Simulation summary

We ran OFR2 on ScBi3O6 (space group P21/c, No. 14) (remark: doubtful: it includes the strain energy of another functional's geometry) and found that its ΔH_f is -1.81 eV per atom. When Ta3Ti2WRu6 (space group Imm2, No. 44) is calculated with DFT (PBEsol), the ΔH_f is -0.39 eV per atom. We ran SG4 on Sr2Pd2Ga (space group Fdd2, No. 43) (remark: doubtful: it includes the strain energy of another functional's geometry) and found that its ΔH_f is -0.62 eV per atom. We ran DFT (PBEsol) on CsPbBr3 (space group Cmcm, No. 63) and found that its ΔH_f is -1.42 eV per atom. When CaMg2AsP (space group Cmmm, No. 65) is calculated with DFT (r2SCAN), the ΔH_f is -0.90 eV per atom. We ran DFT (r2SCAN) on PtZnAg7 (space group Imm2, No. 44) and found that its ΔH_f is -0.04 eV per atom. When TaRh4Al5 (space group P4/mmm, No. 123) is calculated with r2SCAN+SOC (remark: doubtful: it includes the strain energy of another functional's geometry), the ΔH_f is -0.98 eV per atom. When Sc3In2AlN6 (space group Amm2, No. 38) is calculated with DFT (r2SCAN), the ΔH_f is -1.20 eV per atom.